Within PBEsol, Ca2MgAg3Al4 in P-4m2 is found to have an a-axis lattice constant of 4.164 angstrom and a c lattice constant of 11.94 angstrom. Within PBEsol, B2 CoAl in Pm-3m is found to have an a-axis lattice constant of 2.830 angstrom. Experiment gives CoAl (Pm-3m) a = 2.862 Å (CsCl type). Within r2SCAN+D3(BJ), HfZrS2Te2 in P2/m is found to have an a-axis lattice constant of 6.540 angstrom, a cell length b of 3.794 angstrom, a c lattice constant of 6.548 angstrom, a density of 6.062 g/cc, an average nearest-neighbor distance ⟨dNN⟩ of 2.654 angstrom and an angle β between the conventional lattice vectors a and c of 96.67 degrees. Within r²SCAN, In2AlN2As in Imm2 is found to have an a-axis lattice constant of 3.687 angstrom, a cell length b of 10.59 angstrom and a c lattice constant of 5.292 angstrom. Nb substituting for Hf in HfTiInAl in P4mm (1 in 8) was studied in r²SCAN, where its a-axis lattice constant equals 2.966 angstrom, its c lattice constant equals 8.463 angstrom, its mean dopant-site bond length (CN = 12) equals 2.994 angstrom and its relative change in volume per atom equals -0.714 %. Within r²SCAN, LaRhGeO in P4/nmm is found to have an a-axis lattice constant of 4.130 angstrom, a c lattice constant of 8.663 angstrom, a density of 7.428 g/cc, an average nearest-neighbor distance ⟨dNN⟩ of 2.405 angstrom and a separation of the closest pair of atoms of 2.383 angstrom. Within r²SCAN, a N substitutional on B (N_B) in Hf4BC3 in Pm-3m (substitution level 1/4) is found to have an a-axis lattice constant of 4.658 angstrom, a mean dopant-site bond length (CN = 6) of 2.296 angstrom and a relative change in volume per atom of -1.126 %. A La substitutional on Sr (La_Sr) (10-fold site) in Sr3SiO5 in I4/mcm (substitution level 1/12) was studied in r²SCAN, where its a-axis lattice constant equals 6.854 angstrom, its c lattice constant equals 10.86 angstrom, its mean dopant-site bond length (CN = 10) equals 2.785 angstrom and its relative change in volume per atom equals -0.024 %.